DFT results

4H-SiC in P63mc, Cl on C's site next to Mg on Si's site, in its lowest form at each charge; DD-r2SCAN (remark: not checked against measurements); transition level above valence band (0/-1) 2.98 eV; pressure coefficient of the transition level's height above the valence band (0/-1) 7 meV/GPa; pressure coefficient of the transition level's depth below the conduction band (0/-1) -4 meV/GPa
YAG (Y3Al5O12), Ni interstitial defect (Ni_i); r2SCAN with HSE06 band edges (remark: a lower state may be missing; less sure for a partly filled d or f shell; an unsure finite-size correction; the host's gap may be too narrow); transition level above valence band (+3/+2) 0.86 eV; transition level below conduction band (+3/+2) 5.40 eV